Calculated properties

| formula | functional | remark | ΔrH(298 K) [kJ/mol] | ΔrG(100 °C, 1 bar) [kJ/mol] | ΔrG(200 °C, 1 bar) [kJ/mol] | ΔrG(300 °C, 1 bar) [kJ/mol] | ΔrG(400 °C, 1 bar) [kJ/mol] |
|---|---|---|---|---|---|---|---|
| homogeneous gas reaction PtF6 + CH3 → PtF5 + CH3F (abstraction route) | ωB97M-V//ωB97X-D3(BJ) | this method missed its lab check on transition metals' reaction enthalpies; strong spin-orbit coupling is left out | -294.5 | -305.0 | -307.0 | -308.6 | -310.0 |